Simulation summary

gallium mononitride, nitrogen vacancy, charge 0, spin 1/2, about Cs symmetry, nucleus: Ga with 3 N at 1.95 to 1.96 Å, with the most spin; PBEsol on HSE06 geometries (remark: the isotropic part lacks core polarization); isotropic hf interaction constant a of ⁶⁹Ga: 662 MHz; dipolar hyperfine coupling T(⁶⁹Ga) (A∥ = A_iso + 2T): 26.4 MHz